DFT results

Formula; Case; Theory; Transition-state level on the energy profile, with the gas-phase reactant as zero [eV]; Coverage-induced shift of the transition-state energy from its clean-surface value, both relative to the gas phase [eV]
decomposition of surface-bound MoO2Cl2 to surface-bound MoO2Cl and Cl on Mo(110) with 14.3 coadsorbed Al atoms per nm²; lateral cell area: 1.12 nm²; RPBE//rev-vdW-DF2; -1.71; 0.69